Within HISS, a regular C-C bond with an added Cl atom near the SiO2/polar-face 4H-SiC interface (model 4) (1.1 Å inside 4H-SiC from interface 1, SiO2/4H-SiC on the (0001) Si face) (remark: one site in one model; a metastable level in HSE06; the passivant doesn't stay bonded at the defect; the defect moves or rebonds away from this site; the same calculation in HSE06 missed its lab check) is found to have a (+1/0) charge transition level above the VBM of 4H-SiC of 1.54 eV.